Au1 K2 P1 (No. 63) / HSE06 with spin-orbit coupling / difference between the direct and fundamental band gaps (HSE06+SOC): 0.00 eV / spin–orbit lowering of the HSE06 gap E$_g$: 0.09 eV
Br1 Mo1 Te4 (No. 2) / HSE06 with spin-orbit coupling / difference between the direct and fundamental band gaps (HSE06+SOC): 0.03 eV / spin–orbit lowering of the HSE06 gap E$_g$: 0.06 eV
Cd1 Cu1 P2 Sc1 (No. 156) / HSE06 with spin-orbit coupling / difference between the direct and fundamental band gaps (HSE06+SOC): 1.07 eV / spin–orbit lowering of the HSE06 gap E$_g$: 0.00 eV
SiI (P63/mmc) / HSE06 with spin-orbit coupling / difference between the direct and fundamental band gaps (HSE06+SOC): 0.00 eV / spin–orbit lowering of the HSE06 gap E$_g$: 0.31 eV
Mo1 Po1 Te1 (No. 62) / HSE06 with spin-orbit coupling / difference between the direct and fundamental band gaps (HSE06+SOC): 0.00 eV / spin–orbit lowering of the HSE06 gap E$_g$: 0.21 eV
Hg1 Pt1 S1 Se1 (No. 4) / HSE06 with spin-orbit coupling / difference between the direct and fundamental band gaps (HSE06+SOC): 0.27 eV / spin–orbit lowering of the HSE06 gap E$_g$: 0.04 eV
Cl1 I1 N2 Zr2 (No. 59) / HSE06 with spin-orbit coupling / difference between the direct and fundamental band gaps (HSE06+SOC): 0.00 eV / spin–orbit lowering of the HSE06 gap E$_g$: 0.13 eV
AgAuBr2Cl2 (C2/c) / HSE06 with spin-orbit coupling / difference between the direct and fundamental band gaps (HSE06+SOC): 0.13 eV / spin–orbit lowering of the HSE06 gap E$_g$: -0.04 eV
Ag1 Bi2 Br1 S3 (No. 11) / HSE06 with spin-orbit coupling / difference between the direct and fundamental band gaps (HSE06+SOC): 0.25 eV / spin–orbit lowering of the HSE06 gap E$_g$: 0.65 eV
As4 Cd1 Zn1 (No. 22) / HSE06 with spin-orbit coupling / difference between the direct and fundamental band gaps (HSE06+SOC): 0.45 eV / spin–orbit lowering of the HSE06 gap E$_g$: 0.01 eV
CsHgAs (P63/mmc) / HSE06 with spin-orbit coupling / difference between the direct and fundamental band gaps (HSE06+SOC): 0.09 eV / spin–orbit lowering of the HSE06 gap E$_g$: -0.19 eV
Ag2 As1 K1 (No. 139) / HSE06 with spin-orbit coupling / difference between the direct and fundamental band gaps (HSE06+SOC): 0.53 eV / spin–orbit lowering of the HSE06 gap E$_g$: 0.01 eV